## WTaCSi in No. 156
DFT (PBEsol) results
density: 12.97 g/cm³
mean distance to the nearest neighbour: 2.297 Å
lattice constant a: 2.971 Å
lattice constant c: 6.781 Å
mean distance from the Ta site to its 3 nearest neighbours: 2.254 Å

## Hf2TiC3 in Immm
DFT (PBEsol) results
density: 10.61 g/cm³
mean distance to the nearest neighbour: 2.235 Å
lattice constant a: 3.192 Å
lattice constant b: 4.521 Å
lattice constant c: 9.563 Å
mean distance from the Hf site to its 6 nearest neighbours: 2.270 Å

## Hf2ZrC3 in No. 164
DFT (PBEsol) results
density: 10.82 g/cm³
mean distance to the nearest neighbour: 2.309 Å
lattice constant a: 3.272 Å
lattice constant c: 8.013 Å
mean distance from the Zr site to its 6 nearest neighbours: 2.328 Å

## Ru3Pt in No. 187
DFT (PBEsol) results
density: 15.02 g/cm³
mean distance to the nearest neighbour: 2.618 Å
lattice constant a: 2.711 Å
lattice constant c: 8.652 Å
mean distance from the Pt site to its 12 nearest neighbours: 2.733 Å

## 4H-gold in No. 194
DFT (PBEsol) results
density: 19.21 g/cm³
mean distance to the nearest neighbour: 2.869 Å
lattice constant a: 2.869 Å
lattice constant c: 9.555 Å
mean distance from the Au site to its 12 nearest neighbours: 2.888 Å
observed: Au (Fm-3m): density = 19.32 g/cm³ (cast)

## zinc telluride, (110) in-plane biaxial strain of -1.5%
DFT (PBEsol) results
density: 5.844 g/cm³
mean distance to the nearest neighbour: 2.605 Å
shortest distance from Te to its first shell of neighbours: 2.605 Å
longest distance from Te to its first shell of neighbours: 2.619 Å
observed: unstrained ZnTe (zincblende, F-43m): density = 5.65 g/cm³ (300 K)

## TiNb2Ru3 in No. 123
DFT (r2SCAN) results
density: 9.704 g/cm³
mean distance to the nearest neighbour: 2.695 Å
lattice constant a: 3.072 Å
lattice constant c: 9.736 Å
mean distance from the Nb site to its 14 nearest neighbours: 2.913 Å

## fluorite CdF2 in Fm-3m, -1% uniaxial strain along [001]
DFT (PBEsol) results
density: 6.456 g/cm³
mean distance to the nearest neighbour: 2.325 Å
shortest distance from F to its first shell of neighbours: 2.325 Å
longest distance from F to its first shell of neighbours: 2.325 Å
mean transverse strain: 0.285 %
observed: unstrained CdF2 (Fm-3m): density = 6.33 g/cm³ (298 K)